NH$_2$/NH-terminated β-Si$_3$N$_4$(0001) with 6.0 NH$_2$ nm⁻² and 6.0 NH nm⁻², N atom (bonded to 2 C and Al; accepting an H bond from N; one of 3 alike) of intact adsorbed Al(NMe2)3, coverage 0.67 per nm²
functional: r²SCAN+rVV10
internuclear distance of the nitrogen-carbon bond: 1.45 angstrom
internuclear distance of the nitrogen-aluminum bond: 1.84 angstrom
H···A hydrogen-bond length (accepted from N): 2.24 angstrom
vertical distance above the highest heavy atom of the adsorbate-free surface: 2.3 angstrom

the reactant complex of the gas-phase oxidative addition Mo(CO)5 + SiH2Cl2 → Mo(SiH2Cl)Cl(CO)5, singlet
functional: r²SCAN-D4//ωB97X-D3(BJ)
remark: not checked against measurements
relative enthalpy ΔH at 298 K (isolated reactants taken as zero): -71.8 kJ mol⁻¹

Pd$_2$Y$_3$Si$_3$ [Cmcm], axes a < b < c
functional: r2SCAN meta-GGA
lattice parameter along the a axis: 4.255 angstrom
b-axis lattice constant: 10.408 angstrom
unit cell dimension c: 14.184 angstrom

bare Cu(111), reaction C4H10N* + H2O → BuNH2 + OH* at a full inhibitor layer of butylamine (bound by BuNH2 → C4H10N* + ½ H2; 6.1 per nm²), 1.48 nm² cell, gas at 10 Pa
functional: transition-state theory on optB88-vdW//r²SCAN+rVV10
remark: r2SCAN+rVV10 missed its lab check on layers' densities and losses; with estimated vibrations
E$_A$ (Arrhenius) for volatile product desorption at 250 °C: 0.70 eV
common logarithm of k$_{des}$ in s⁻¹ for the volatile product at 250 °C: 12.2

BuNH2 adsorbed on 4H-SiC(0001), with one OH on each top Si atom, coverage 1.02 per nm², intact
functional: r²SCAN+rVV10
remark: not checked against measurements; an idealized termination
adsorption energy (negative if bound): -0.75 eV

gas-phase DI process e⁻ + GaCl(NH$_2$)$_2$ → 2e⁻ + GaCl(NH$_2$)⁺ + NH$_2$
functional: ωB97M-V//ωB97X-D3(BJ)
remark: not checked against measurements
thermodynamic threshold energy at 0 K: 11.18 eV

gas-phase reaction SiMe3(OEt) → SiMe2(OEt) + Me
functional: a collision-limit estimate on CCSD(T)//PBE0-D3(BJ)
remark: not checked against measurements
log10 of the upper limit to the high-pressure-limit rate constant (s⁻¹) at 200 °C: -23.9
log10 of the upper limit to the high-pressure-limit rate constant (s⁻¹) at 300 °C: -16.5
log10 of the upper limit to the high-pressure-limit rate constant (s⁻¹) at 400 °C: -11.2

bixbyite In$_2$O$_3$, In-site Cu, charge -1, spin 1/2, on the In site with 6 O at a mean 2.19 Å, about C2 symmetry, nucleus: In with 6 O at 2.13 to 2.27 Å, 3.41 Å from the atom with the most spin, mean of 2 alike
functional: HSE06 hybrid DFT
remark: the isotropic part lacks core polarization
¹¹⁵In isotropic hyperfine constant: -10.3 MHz
¹¹⁵In anisotropic HF coupling A$_{aniso}$ (A∥ = A$_{iso}$ + 2A_aniso): 0.26 MHz

amorphous InGaZnO_x (In/Ga/Zn molar ratio 2/1/1), O atom (bonded to 3 In; 3.11 Å from the defect) at an O vacancy holding one H (charge -1; as H on metal; the missing O was bonded to 3 In and 1 Ga; nearest metals In at 1.8 Å, In at 2.4 Å, Ga at 2.6 Å, In at 3.5 Å and In at 3.6 Å)
functional: r2SCAN meta-GGA
remark: such values missed their lab check; a learned potential made the glass; it may ionize in a larger cell; metals trap two of the electrons, and in HSE06 such forms are almost never as stable as charge +1; includes a lasting rearrangement of the glass
¹⁷O quadrupole coupling C_Q (eQV_zz/h): 4.62 MHz
η (EFG): 0.64

gaseous 4-NCC6H4NH2, name: 4-aminobenzonitrile
functional: CCSD(T)//ωB97X-D3(BJ)
remark: more diffuse functions might bind the anion more; the ion is at best metastable; a dipole-bound anion wouldn't show in this basis
AEA: -0.25 eV

surface reaction Al(C$_2$H$_5$)$_3$F* → Al(C$_2$H$_5$)$_3$* + F* on the Al-terminated γ-TiAl(110) surface
functional: harmonic transition-state theory on RPBE//rev-vdW-DF2
remark: the surface itself rearranges; DFT didn't follow the whole path
log10 of the forward rate constant in s⁻¹ at 200 °C: -3.1
log10 of the forward rate constant in s⁻¹ at 300 °C: -0.5
log10 of the forward rate constant in s⁻¹ at 400 °C: 1.3
log10 of the reverse rate constant in s⁻¹ at 300 °C, per site at unit coverages: 6.6

the product complex of the gas-phase protolysis Mo(CH2CHCH2)Cp(CO)2 + HI → Mo(CH2CHCH2)I(CO)2 + CpH, singlet
functional: ωB97X-D3(BJ)
distance between the Mo and C atoms whose bond is broken in the reaction: 2.25 angstrom
MBO(Mo–C) for the bond broken during the reaction: 2.46
distance between the H and I atoms whose bond is broken in the reaction: 2.69 angstrom
MBO(H–I) for the bond broken during the reaction: 0.00
Mo–I distance (bond formed in the reaction): 2.86 angstrom
Mayer bond order of the new Mo–I bond made by the reaction: 0.86

gaseous PbCl4, name: lead tetrachloride
functional: ωB97M-V//ωB97X-D3(BJ)
cation relaxation energy (E$_{relaxed}$ − E$_{neutral}$ geometry): -0.99 eV
E(anion, optimized) − E(anion, neutral geometry): -0.94 eV

NiF$_2$ (110), reaction Ni(CH3)* + F* → Ni vacancy + NiF(CH3)(g) at a top Ni atom (originally bonded to 5 F), 1.20 nm² cell
functional: HSE06-D3(BJ)//r²SCAN+rVV10
remark: not checked against measurements
E$_{des}$(etch product): 4.06 eV

a-HfO$_2$ with a surface OH coverage of 6.7 per nm², reaction O-[C5H13O2Si]* + Hf(OtBu)4 → O-Hf(OtBu)3* + [C5H13O2Si]OtBu* (Hf(OtBu)4 = tetrakis(tert-butoxo)hafnium) at a full inhibitor layer of trimethoxy(propyl)silane (bound by Si(nPr)(OMe)3 + H* → SiC5H13O2* + CH4O; 2.5 per nm²), less one molecule per cell,, 1.19 nm² cell
functional: r²SCAN+rVV10
remark: not checked against measurements; an unconfirmed saddle; crowded by its periodic images; one patch of a glass that a learned potential made
activation energy E$_a$ referenced to the adsorbed state: 1.75 eV

GaP, Si interstitial, with the pure elements as reservoirs
functional: rev-vdW-DF2 with HSE06 band edges
remark: a lower state may be missing; the guest may have taken a host atom's site; not checked against measurements
formation energy (E$_F$ = E$_g$/2): 4.31 eV
preferred defect charge q with the electron chemical potential at mid-gap: 0.00 e

reaction Al(C2H5)3* → Al(C2H5)2* + C2H5* on Al-terminated RuAl(100) precovered with 4.7 C2H5 per nm², 1.07 nm² cell
functional: harmonic transition-state theory on optB88-vdW//rev-vdW-DF2
remark: the same calculation in rev-vdW-DF2 missed its lab check on clean surfaces' barriers; the barrier may be too high, as the path starts above the reactants' lowest state; the layer rearranges into a higher form than its reference, and a lower one may exist; may be too fast, as any rise to the separated fragments isn't counted
log10 of the forward rate constant in s⁻¹ at 200 °C: -8.4
log10 of the forward rate constant in s⁻¹ at 300 °C: -5.3
log10 of the forward rate constant in s⁻¹ at 400 °C: -3.1
log10 of the reactive sticking probability at 300 °C, assuming no blocking by the layer: -15.6

gas-phase reaction In(iBu)3 → InH(iBu)2 + Me2C=CH2
functional: CCSD(T)//PBE0-D3(BJ)
remark: not checked against measurements
enthalpy of reaction at 298 K: 86.2 kJ mol⁻¹

the gas-phase reaction MgMeCl → MgCl + Me
functional: ωB97M-V//PBE0-D3(BJ)
remark: not checked against measurements
bond dissociation energy at 298 K (as an enthalpy): 278.4 kJ mol⁻¹
G(products) − G(reactants) at 298 K and 1 bar: 236 kJ mol⁻¹
G(products) − G(reactants) at 500 K and 1 bar: 207 kJ mol⁻¹
G(products) − G(reactants) at 700 K and 1 bar: 178 kJ mol⁻¹

reaction of Si(CH$_3$)(OSiH$_3$)$_3$ with NH$_3$ in water to give Si(CH$_3$)(NH$_2$)(OSiH$_3$)$_2$ and SiH$_3$(OH), undissociated molecules at 1 mol/L in pure water, no explicit solvent
functional: ωB97M-V/C-PCM//B3LYP-D4
remark: checked against only a few measurements
Gibbs free energy change for the reaction at 25 °C: 60.9 kJ mol⁻¹

gallium-doped wurtzite Al$_{0.75}$Sc$_{0.25}$N (33.3% of cation sites), stress-free, one quasi-random Al20Ga16Sc12N48 cell
functional: r2SCAN meta-GGA
remark: the same calculation in r2SCAN+rVV10 missed its lab check
ε$_{xx}$^∞ (x ⊥ c): 5.15
optical dielectric constant along the c-axis: 5.33

the gas-phase dissociative electron attachment e⁻ + SiCl(OMe) → SiCl⁻ + OCH3
functional: PBE0-D3(BJ)//ωB97X-D3(BJ)
remark: not checked against measurements
thermodynamic threshold energy at 0 K: 3.26 eV

gas-phase dissociation CH2OMe → OCH3 + CH2, parent molecule: methoxymethyl radical
functional: CCSD(T)//ωB97X-D3(BJ)
remark: not checked against measurements
bond cleavage energy at 0 K: 4.14 eV

the gas-phase ion-pair formation e⁻ + MoCl5(NH2) → MoCl4(NH2)⁺ + Cl⁻ + e⁻
functional: ωB97M-V//ωB97X-D3(BJ)
remark: not checked against measurements
thermodynamic threshold energy at 0 K: 6.48 eV

gas-phase oxidative addition IrCp(CO) + NH3 → IrH(NH2)Cp(CO)
functional: transition-state theory with Eckart tunneling on r²SCAN-D4//ωB97X-D3(BJ)
remark: the same calculation in ωB97M-V missed its lab check on rates; needs a change of spin, so may be far slower; overstated, as the saddle lies below the reactants; may be far slower at low pressure; strong spin-orbit coupling is left out
log10 of the HPL rate coefficient (cm³ molecule⁻¹ s⁻¹) on the singlet PES at 100 °C: -9.3
log10 of the HPL rate coefficient (cm³ molecule⁻¹ s⁻¹) on the singlet PES at 200 °C: -9.4
log10 of the HPL rate coefficient (cm³ molecule⁻¹ s⁻¹) on the singlet PES at 300 °C: -9.8
log10 of the HPL rate coefficient (cm³ molecule⁻¹ s⁻¹) on the singlet PES at 400 °C: -10.3

elementary step cyclo[CH(SiH$_3$)CHCHCHCH]_ads → Cp_ads + SiH$_3$_ads at the silicon-terminated TaSi$_2$(10$\bar{1}$2) surface
functional: optB88-vdW//rev-vdW-DF2
remark: the same calculation in rev-vdW-DF2 missed its lab check; an adsorbed state has a lower form, perhaps behind a barrier
activation energy from the adsorbed reactant: 0.42 eV

amorphous InGaZnO4, O atom (bonded to 1 In, 1 Ga and 2 Zn; 3.17 Å from the defect) at interstitial H (charge -1; as H on metal; nearest metals Zn at 1.6 Å, In at 2.1 Å, Zn at 2.8 Å, In at 3.0 Å and Ga at 3.3 Å)
functional: LAK on r²SCAN geometries
remark: such values missed their lab check; a learned potential made the glass; usually not the lowest form at this charge
¹⁷O quadrupole coupling C_Q (eQV_zz/h): 3.35 MHz

gas-phase Ru(CO)$_3$ + CH$_3$CH$_2$I → Ru(C$_2$H$_5$)I(CO)$_3$ oxidative addition transition state, singlet path
functional: ωB97X-D3(BJ)
r_C–I (breaking bond): 2.32 angstrom
MBO of the breaking C–I bond: 0.68
forming Ru–C bond length: 2.18 angstrom
Mayer bond order (MBO) of the Ru–C bond being formed: 0.39
forming Ru–I bond length: 2.68 angstrom
Mayer bond order (MBO) of the Ru–I bond being formed: 0.65

gas-phase dissociative ionization e⁻ + InMeF2 → InMeF + F⁺ + 2 e⁻
functional: r²SCAN-D4//ωB97X-D3(BJ)
remark: not checked against measurements
thermodynamic threshold energy at 0 K: 22.22 eV

the gas-phase dissociative electron attachment e⁻ + GeH2Cl2 → GeH2Cl + Cl⁻
functional: r²SCAN-D4//ωB97X-D3(BJ)
remark: not checked against measurements
thermodynamic threshold energy at 0 K: 0.45 eV

N2O adsorbed on Rh(111) precovered with 6.0 Cl per nm², 1.01 nm² cell
functional: optB88-vdW//rev-vdW-DF2
remark: the same calculation in rev-vdW-DF2 missed its lab check on clean surfaces
adsorption energy E$_{ads}$ (negative = bound): -0.58 eV
adsorption energy difference from the bare surface (positive if weaker): 0.00 eV

anatase TiO2 [I41/amd], interstitial W
functional: r2SCAN meta-GGA
Bader charge on W for defect charge state q = +6: 3.07 e
Bader charge on W for defect charge state q = +5: 2.77 e
Bader charge on W for defect charge state q = +4: 2.51 e
Bader charge on W for defect charge state q = +2: 2.01 e